DFT results

## Mn3V3O8 in C2/m
r2SCAN results
density: 4.83 g/cm³
cohesive energy: 5.69 eV/atom

## NiMn<sub>6</sub>Ca<sub>3</sub>As<sub>6</sub> in P1
r2SCAN+rVV10 results
density: 5.00 g/cm³
energy above competing phases: 57 meV/atom
cohesive energy: 3.97 eV/atom

## Rb3La2Ir2O12 in P-4m2
r2SCAN results
density: 5.92 g/cm³
cohesive energy: 4.78 eV/atom
states at Fermi level: 0.57 per eV per atom

## In<sub>2</sub>Ag<sub>4</sub>Gd in I4/mmm
r2SCAN results
density: 9.44 g/cm³
energy above competing phases: 66 meV/atom
cohesive energy: 3.09 eV/atom
states at Fermi level: 0.34 per eV per atom

## Sr2FeRhO6 in C2/m
r2SCAN+U results
density: 5.93 g/cm³
energy above competing phases: -24 meV/atom
states at Fermi level: 0.28 per eV per atom

## orthorhombic NiBiO<sub>3</sub>
r2SCAN results
density: 9.37 g/cm³
energy above competing phases: 39 meV/atom
cohesive energy: 4.23 eV/atom
states at Fermi level: 0.19 per eV per atom

## Cu<sub>2</sub>SrO<sub>3</sub> in Cmmm
r2SCAN results
density: 5.51 g/cm³
energy above competing phases: 8 meV/atom
cohesive energy: 4.56 eV/atom

## Hf2Ir6B in P4/mmm
r2SCAN results
density: 19.32 g/cm³
energy above competing phases: 53 meV/atom
cohesive energy: 7.72 eV/atom
states at Fermi level: 0.41 per eV per atom

## Y2MgGe2 in P4/mbm
r2SCAN results
density: 5.16 g/cm³
cohesive energy: 4.42 eV/atom
states at Fermi level: 0.25 per eV per atom

## Cs2ZrI6 in Fm-3m
r2SCAN+rVV10 results
density: 4.73 g/cm³
energy above competing phases: -82 meV/atom
cohesive energy: 3.26 eV/atom

## NiLa<sub>2</sub>O<sub>3</sub>F<sub>2</sub> in Cccm
r2SCAN results
density: 6.64 g/cm³
energy above competing phases: 108 meV/atom
cohesive energy: 6.15 eV/atom

## MgNaAs in P4/nmm
PBE results
density: 2.89 g/cm³
energy above competing phases: -89 meV/atom
cohesive energy: 2.49 eV/atom